Calculated properties

compound  space group  case  theory  remark  result
diamond-cubic Ge  Fd-3m  Al on Ge's site next to interstitial Li, at the measured lattice, charge 0, atom: Li with 1 Al at 2.55 Å and 9 Ge at 2.55 to 2.87 Å, part of the defect  r²SCAN  -  ground-state q_Bader(Li) 0.84 e
Mo  Im-3m  cleavage through a sheet of Li on Mo sites in the (100) plane, 2.52 Li per nm² or 1 per 4 primitive cells of the plane, neutral cell, cut between atomic planes 1.58 Å apart, with Li on the relaxed surface after cleaving  r²SCAN  r2SCAN probably overstates the clean faces' magnetism  partial charge on lithium from Bader analysis 0.86 e; d_min(Li-Mo) 2.899 angstrom; vertical position of Li with respect to the outermost host atom (positive outward) 0.48 angstrom
MoC  P-6m2  Li migration by the vacancy mechanism, on Mo's site, paired with a vacancy of Mo  r²SCAN  -  lithium Bader net charge in the minimum-energy state 0.86 e; magnetic moment of Li in the lowest-energy state 0 μ_B; defect relaxation volume in the ground state -0.2 Å^3; d_min(Li-C) in the lowest-energy configuration 2.35 angstrom; d_min(Li-Mo) in the lowest-energy configuration 2.87 angstrom
zirconium silicide (ZrSi2)  #63  Li-for-Zr substitution (LiZr)  r²SCAN  -  partial charge on lithium from Bader analysis 0.87 e; Li magnetic moment 0 μ_B; relaxation volume -2.7 Å^3; d_min(Li-Si) 2.67 angstrom